DFT results

Li12Nb4PO13 (P1)
functional: r²SCAN
length of lattice vector a: 6.257 Å
unit-cell edge length b: 6.621 Å
length of lattice vector c: 8.408 Å

Zn$_{10}$Cu$_2$Mg (P$\bar{1}$)
functional: r²SCAN
length of lattice vector a: 5.020 Å
unit-cell edge length b: 6.531 Å
length of lattice vector c: 6.674 Å

Ga$_3$AgAu$_4$Ca$_2$ (P$\bar{4}$m2)
functional: r²SCAN
length of lattice vector a: 4.324 Å
length of lattice vector c: 11.06 Å

PdTi$_2$Si$_2$ (C2/m)
functional: r²SCAN
length of lattice vector a: 9.916 Å
unit-cell edge length b: 3.800 Å
length of lattice vector c: 9.042 Å

chalcopyrite InCuS$_2$, zirconium-for-copper substitution, 1 out of 8
functional: r²SCAN
length of lattice vector a: 5.598 Å
length of lattice vector c: 11.25 Å
average distance from the impurity site to the 4 nearest atoms: 2.513 Å
relative change in mean atomic volume: 3.916 %

AlAgS$_2$ (Pna2$_1$), chlorine-for-sulfur substitution (site 2 of 2), 1 out of 16
functional: r²SCAN
length of lattice vector a: 6.613 Å
unit-cell edge length b: 8.123 Å
length of lattice vector c: 6.519 Å
average distance from the impurity site to the 4 nearest atoms: 2.849 Å
relative change in mean atomic volume: 2.701 %

spinel VMg$_2$O$_4$, chromium-for-vanadium substitution, 1 out of 4
functional: PBEsol
length of lattice vector a: 8.319 Å
average distance from the impurity site to the 4 nearest atoms: 1.810 Å
relative change in mean atomic volume: -0.295 %

Ga3Al2As5 (Cm), Sn substituting for As (site 1 of 5), 1 in 15
functional: r²SCAN
length of lattice vector a: 6.975 Å
unit-cell edge length b: 4.029 Å
length of lattice vector c: 16.67 Å
average distance from the impurity site to the 4 nearest atoms: 2.580 Å
relative change in mean atomic volume: 1.738 %

Ga$_3$PAsSb (P$\bar{4}$m2), tin-for-arsenic substitution, 1 out of 4
functional: r²SCAN
length of lattice vector a: 4.068 Å
length of lattice vector c: 17.60 Å
average distance from the impurity site to the 4 nearest atoms: 2.589 Å
relative change in mean atomic volume: 2.061 %

VCu$_3$S$_4$ (I$\bar{4}$2m), titanium-for-vanadium substitution, 1 out of 4
functional: r²SCAN
length of lattice vector a: 5.244 Å
length of lattice vector c: 10.39 Å
average distance from the impurity site to the 4 nearest atoms: 2.283 Å
relative change in mean atomic volume: 0.828 %

Hf$_3$Si$_2$ (P4/mbm), nickel-for-silicon substitution, 1 out of 12
functional: r²SCAN
length of lattice vector a: 7.003 Å
length of lattice vector c: 3.650 Å
average distance from the impurity site to the 9 nearest atoms: 2.711 Å
relative change in mean atomic volume: -0.212 %

Pt$_2$Ru$_3$ (I4/mmm)
functional: r²SCAN
length of lattice vector a: 2.707 Å
length of lattice vector c: 19.47 Å